PET-MAD-S 1.6 (machine-learned potential) gives La4O4TeS [Cmmm] (-0.8% biaxial strain in the (100) plane) a cell volume per atom of 20.8 Å³ per atom.
PET-MAD-S 1.6 (machine-learned potential) gives PtCdAgZn [P4mm] a compression modulus of 95 GPa.